Task: estimate the HSE06 with spin-orbit coupling result for Tl2CdSiTe4 (space group I-42m).
Answer: calculated Eg 0.83 eV

Q: What does a learned potential, on a structure that the potential relaxed and DFT didn't give for FeBe2P (space group I4/mmm)?
A: The volume of the MLFF-optimized structure without DFT optimization is 12.49 Å³/atom, the MLIP formation energy (MLIP-relaxed structure, no DFT relaxation) is 0.009 eV/atom and the machine-learned force field energy above the hull of competing phases (MLFF-optimised geometry, not optimised by DFT) is 349 meV/atom.

Task: estimate the r²SCAN, from the optical spectrum result for cherepanovite (RhAs).
Answer: ħω_p (Drude) 3.18 eV

Q: What does r2SCAN meta-GGA give for Ba3VPt4 (space group I-43m) (remark: the magnetic order is undecided)?
A: The net spin moment is 0.00 Bohr magnetons per atom.

Q: What does DFT (PBEsol) give for LaYCd2In2 (space group P3m1)?
A: The electrical resistivity of a square nanowire 8 nm wide at 300 K is 64.4 μΩ·cm.

Q: What does r²SCAN+rVV10 give for CsH (space group P-6m2)?
A: The net spin moment is 0.00 Bohr magnetons per atom.

Task: estimate the r2SCAN meta-GGA result for ZnBe2N2 (space group I4/mmm).
Answer: m*_DOS,e 1.44 m_0, electron effective mass in the lightest direction 0.50 m_0, m*e along the heaviest axis 0.57 m_0, vertical energy gap from the conduction band edge to the next band up 4.02 eV, DOS effective mass md* for holes 1.86 m_0 and minimum eigenvalue of the hole effective-mass tensor 1.04 m_0

Task: estimate the HSE06 hybrid DFT result for TlOCl (space group Pmmn).
Answer: calculated Eg 1.86 eV

Task: estimate the the Bethe-Salpeter equation (on r²SCAN's bands) result for perovskite KTaO3.
Answer: BSE binding energy of the lowest singlet exciton 0.228 eV and E(first bright exciton) − E(S1) 15 meV

Q: What does r²SCAN+rVV10 give for BeThN2 (space group Cmc21)?
A: The lowest optic-mode frequency ω_opt,min is 75 1/cm, the top of the phonon spectrum at Γ with the LO–TO correction applied is 976 1/cm and the total hyperbolic bandwidth is 436 1/cm.

Task: estimate the r2SCAN meta-GGA result for Li2PdAs2 (space group I41/amd).
Answer: atomic volume 16.1 Å³/atom

Task: estimate the r²SCAN+rVV10 result for LaSeCl (space group Pnma).
Answer: crystallographic density Dx 5.16 g/cm^3, energy relative to competing phases 90 meV/atom and E_coh per atom 5.27 eV/atom

Task: estimate the DFT (PBEsol) result for TaNb4Sb2Te2 (space group Cm).
Answer: PBEsol orientation-averaged coefficient of linear thermal expansion α at 300 K in the full quasiharmonic approximation 8.5 ppm/K, proportion of the positive thermal expansion contribution cancelled by negative-Grüneisen phonons at 300 K in PBEsol 0.0 % and mean linear CTE mismatch vs 8 × 10⁻⁶/K (300–1000 K, PBEsol) 0.6 ppm/K

Task: estimate the r2SCAN meta-GGA result for SrHg2Al2 (space group I4/mmm).
Answer: crystallographic density Dx 7.71 g/cm^3, energy relative to competing phases -4 meV/atom, E_coh per atom 2.34 eV/atom and N(EF) 0.34 per eV per atom

Q: What does r²SCAN+rVV10 give for HgCrO4 (space group I41/amd)?
A: The calculated minimum direct band gap is 2.15 eV.

Task: estimate the HSE06 with spin-orbit coupling result for PbSn2I6 (space group R-3m).
Answer: CBM spin splitting (HSE06) 0.000 meV, HSE06+SOC band gap 1.86 eV, valence-band-edge spin splitting calculated with HSE06 0.000 meV, Rashba parameter at the conduction band minimum (HSE06) 0.00 eV Å, Rashba spin-orbit coupling parameter at the top of the valence band in HSE06 0.00 eV Å and direct–fundamental bandgap difference ΔEg in HSE06 with SOC 0.00 eV